{"compound": "chalcopyrite BeCN2", "space_group": "I-42d", "method": "PBE", "net magnetization [Bohr magnetons per atom]": 0.0}
{"compound": "RbMnSe2", "space_group": "I-4m2", "method": "r²SCAN+rVV10", "net magnetization [Bohr magnetons per atom]": 1.0}
{"compound": "NaSrAs", "space_group": "P-62m", "method": "PBE", "net magnetization [Bohr magnetons per atom]": 0.0}
{"compound": "Co2H", "space_group": "Pnnm", "method": "r2SCAN", "net magnetization [Bohr magnetons per atom]": 1.1}
{"compound": "SrPb2I6", "space_group": "P-31m", "method": "r²SCAN+rVV10", "net magnetization [Bohr magnetons per atom]": 0.0}
{"compound": "gadolinium monotelluride (GdTe)", "space_group": "Pm-3m", "method": "PBE", "net magnetization [Bohr magnetons per atom]": 3.8}
{"compound": "TiFe3N", "space_group": "P4/mmm", "method": "PBE", "net magnetization [Bohr magnetons per atom]": 1.4}
{"compound": "dicalcium ferrite (Ca2Fe2O5)", "space_group": "Pmc2_1", "method": "r²SCAN+U+rVV10", "net magnetization [Bohr magnetons per atom]": 0.0}